Computed values

According to r²SCAN, hexagonal YRuIn (space group P6̄2m) has an electrons per atom (filled shells, Y 4d) of 2.0, a band centre from the Fermi level (filled shells, Y 4d) of -2.14 eV, an electrons per atom (filled shells, Ru 4d) of 7.6, a band centre from the Fermi level (filled shells, Ru 4d) of -1.58 eV, an electrons per atom (filled shells, In 5s) of 1.1 and a band centre from the Fermi level (filled shells, In 5s) of -6.07 eV.
According to r²SCAN, orthorhombic Ca₈Rh₃Au₂ (space group Cmmm) has a reflectance (450 nm) of 51 %, a reflectance (550 nm) of 59 %, a reflectance (633 nm) of 62 % and a reflectance (650 nm) of 62 %.
At the r²SCAN level, orthorhombic ScTi₃Ru₄ (space group Pmmm) shows a colour CIELAB (L*) of 81, a colour CIELAB (a*) of 0.00, a colour CIELAB (b*) of 0.00 and a colour CIELAB (C*) of 0.00.
At the HSE level, CuC10N2H8I2Cl2 (space group P-1) shows a calculated least direct gap of 3.08 eV and a calculated band gap with spin-orbit coupling of 3.06 eV.
At the r2SCAN shifted to the HSE06 gap level, tetragonal Ra₂Fe₂OSe₂F₂ (space group I4/mmm) shows a refractive index at 589 nm (across c) of 2.23 and a refractive index at 589 nm (along c) of 2.08.
At the r2SCAN+rVV10 level, tetragonal K₅ZnO₂Te (space group P4/mmm) shows a formation energy of -1.24 eV per atom.
According to r²SCAN, orthorhombic CaHfO₃ (space group Imma) has a distance to the next valence band of 0.03 eV.
According to r2SCAN+rVV10, C13H13NOS (space group P21) has a distance to the next valence band of 0.06 eV.